1. loss of one H atom from adsorbed CH$_{2}$C(O)O to the Ir(100) surface, leaving CHC(O)O* and H*: RPBE//rev-vdW-DF2 activation barrier from the adsorbed reactant 0.39 eV